DFT results

compound & space group & case & functional & remark & result \\
\hline
H diffusion into the Ir(111) surface & - & 15.5 H/nm² (9/cell), weakest-bound adatom, surface → subsurface (≤ 2.15 Å deep), most stable site of each, rest on the surface & RPBE on rescaled rev-vdW-DF2 geometries & not checked against measurements; a lower route may have been missed & overall activation barrier Ea (not ZPE-corrected) 0.99 eV \\
4H-SiC(0001), with one H on each top Si atom & - & band of the bend of SiH bonded to three C (10 modes per cell) at the reacting site before the step Si-H* + MoO2Cl2 → Si-MoO2Cl* + HCl, 1.0 nm² cell & r2SCAN+rVV10 & - & lowest harmonic frequency in the band 771 cm-1; max. harmonic freq. in the band 816 cm-1 \\
regular Ga–O bond near the interface between amorphous InGa3Zn2O8 and amorphous Al2O3 on top of it & - & 0.9 Å into the amorphous InGa3Zn2O8 from interface 2, total charge 0, reaction: Ga-O + H2O → Ga-OH + H-O & RPBE & one path at one site in one model; the reactants have a lower arrangement; not checked against measurements & activation energy of the forward reaction 0.15 eV; EFS − EIS -0.57 eV \\
La-substituted wurtzite Al0.83Sc0.17N (12.5% cation-site substitution) & - & unstressed, disorder represented by a single Al34Sc8La6N48 quasirandom cell & r2SCAN+rVV10 & - & effective CN of Al 3.9; average bond length of Al 1.918 Å; effective CN of La 4.1; average bond length of La 2.333 Å; effective CN of Sc 3.9; average bond length of Sc 2.088 Å \\
ZnInGaO4 & R3m & K on Ga's site & HSE06 & a further charge may be stable & highest stable charge q 0.00 e; lowest stable defect charge state -2 e \\
diamond-structure Si (Fd-3m) in which Sn replaces 0.781% of the atoms (N_Sn = 3.9×10²⁰ cm⁻³) & - & periodic dopant array, charge state q = 0, cell fixed to the undoped r2SCAN lattice, local symmetry -43m & r²SCAN & not checked against measurements & mean bond distance between the tin atom and its first neighbours 2.525 Å; displacement of the Sn atom from its ideal lattice site 0.00 Å; mean nearest-neighbour distance at the substitution site in the pristine host 2.357 Å \\
Ga2O3 & C2/m & isostructural with β-Ga2O3, a > c > b, 104° between a and c, [101] tensile strain under uniaxial stress conditions & PBEsol & - & true stress at 15% elongation 7.75 GPa \\
hexagonal La2O3 & P-3m1 & Sb on La's site, in its lowest form at each charge & HSE06 & not checked against measurements & formation energy relative to the unstrained crystal at -1.5% hydrostatic volume strain, defect charge 0 -12 meV; formation energy relative to the unstrained crystal at +1.5% hydrostatic volume strain, defect charge 0 -1 meV; formation energy at -2% (001) biaxial strain relative to the unstrained crystal, q = 0 -90 meV; formation energy at +2% (001) biaxial strain relative to the unstrained crystal, q = 0 40 meV; change in defect formation energy at -1% strain under uniaxial stress along [100] for charge state 0, most favorable orientation -9 meV; change in defect formation energy at +1% strain under uniaxial stress along [100] for charge state 0, most favorable orientation 6 meV \\
single Pt-for-Si substitution in the terminating Si plane of NiSi2(111) & - & - & rev-vdW-DF2 & this method missed its lab check on pure metals & substitutional energy of Pt at the Si site (μ_Pt and μ_Si from the pure solids) 0.66 eV; segregation energy E_seg with respect to the same type of site at a depth of 4.6 Å (negative if this site is favoured) 1.30 eV \\
interstitial O2 molecule in a-InGaZnO of composition In:Ga:Zn = 1:1:4 & - & mean over near-void sites & r²SCAN & a learned potential made the glass; not checked against measurements, and a related check on crystals missed & trap depth Ec − Et (0/2-) 0.33 eV; trap depth Ec − Et (0/-) 0.55 eV; trap depth Ec − Et (-/2-) 0.11 eV \\
clean (010) face of orthorhombic NiSi (Pnma, shortest axis b) & - & surface Ni atom (bonded to 4 Si, and to Cl of the adsorbate; 0.2 Å above the adsorbate-free surface's top heavy atom) beside reacted SiH2Cl2 (split into ClH2Si (on Ni and Si) and Cl (on Si)), coverage 0.89 × 10¹⁴ cm⁻² & PBEsol ΔSCF on r2SCAN+rVV10 geometries & its lab check passed, but had no case like this; the thin slab distorts; the surface is metastable, as it has a lower form; other products may be lower & Ni 2p3/2 BE shift from the substrate signal -0.89 eV \\
amorphous In-Zn oxide (In:Zn = 1:2) & - & In atom (bonded to 6 O at 2.07 to 2.60 Å), defect-free, quenched sample 1 & LAK on r2SCAN geometries & such values missed their lab check, which had only other elements; a learned potential made the glass & ¹¹⁵In C_Q 345 MHz \\
bare C54-TiSi2(001) & - & reaction MoCp2H2 → MoH(C5H5)2* + H* (MoCp2H2 = bis(cyclopentadienyl)dihydridomolybdenum), 1.57 nm² cell, gas at 10 Pa & transition-state theory on optB88-vdW//r2SCAN+rVV10 & r2SCAN+rVV10 missed its lab check on sticking probabilities; a higher saddle may lie on the way; the slab has a lower form & decadic logarithm of the reaction probability per incident molecule at 250 °C 0.0 \\
orthorhombic antipolar Hf0.5Zr0.5O2 (space group No. 61, Pbca) containing titanium on 6.25% of its cation sites & - & epitaxially strained to the (111) plane of the polar phase at +1% biaxial strain, in its own lowest-energy orientation, single Hf15Zr15Ti2O64 SQS & HSE06 on r2SCAN+rVV10 geometries & not checked against measurements & calculated electronic band gap (counting any defect levels) 4.58 eV \\
Ru_Sc substitution at the Σ5 (210)[001] STGB in Cu3Au-type Al3Sc & - & solute coverage 0.89 atoms/nm² & LAK + Landauer transport & the same calculation in r2SCAN missed its lab check on pure metals' clean boundaries; may not be converged; the boundary changed form in its last relaxation & solute-induced increase in specific grain boundary resistance 0.34 fΩ m²; resistance-area product 1.90 fΩ m²; mean reflection coefficient for electrons 52.2 %; Landauer G/A 0.2748 ×10¹⁵ S/m² \\
reactant complex of the gas-phase abstraction Ru(C2H5)Cp(CO)2 + OH → Ru(C2H4)Cp(CO)2 + H2O & - & S = 1/2 & ωB97X-D3(BJ) & - & r(C–H) of the scissile bond 1.10 Å; C-H MBO (bond broken on reaction) 0.97; separation of the oxygen and hydrogen atoms between which the reaction forms a bond 5.06 Å; Mayer bond order (MBO) of the O–H bond created during the reaction 0.00 \\